Computed values

We ran r2SCAN meta-GGA on AgAlO2 (space group P63/mmc) and found that its density ρ is 6.29 g/cm³, its energy above the lowest-energy combination of other phases is -59 meV atom⁻¹ and its atomisation energy per atom is 5.22 eV per atom.
We ran r2SCAN meta-GGA on MgPb (space group R-3m) and found that its density ρ is 7.39 g/cm³, its energy above the lowest-energy combination of other phases is 48 meV atom⁻¹, its atomisation energy per atom is 2.35 eV per atom and its density of states at the Fermi energy is 0.27 per eV per atom.
When Ta2Ru5SnB2 (space group P4/mbm) is calculated with GGA-PBE, the density ρ is 12.35 g/cm³, the energy above the lowest-energy combination of other phases is -21 meV atom⁻¹, the atomisation energy per atom is 7.01 eV per atom and the density of states at the Fermi energy is 0.32 per eV per atom.
We ran GGA-PBE on RbAgHfTe3 (space group Cmcm) and found that its density ρ is 6.36 g/cm³, its energy above the lowest-energy combination of other phases is 43 meV atom⁻¹, its atomisation energy per atom is 3.56 eV per atom and its density of states at the Fermi energy is 0.07 per eV per atom.
When Y3Sc3CoPd2 (space group P-62m) is calculated with GGA-PBE, the density ρ is 5.56 g/cm³, the energy above the lowest-energy combination of other phases is 15 meV atom⁻¹, the atomisation energy per atom is 4.65 eV per atom and the density of states at the Fermi energy is 1.42 per eV per atom.
When Rb2TeS2 (space group Imm2) is calculated with r2SCAN+rVV10, the density ρ is 3.84 g/cm³, the energy above the lowest-energy combination of other phases is 31 meV atom⁻¹ and the atomisation energy per atom is 3.03 eV per atom.
When Lu4V3ReO14 (space group R-3m) is calculated with r2SCAN+U, the density ρ is 8.46 g/cm³.
When LiFeF4 (space group P-1) is calculated with r2SCAN meta-GGA, the density ρ is 3.49 g/cm³, the energy above the lowest-energy combination of other phases is 20 meV atom⁻¹ and the atomisation energy per atom is 4.42 eV per atom.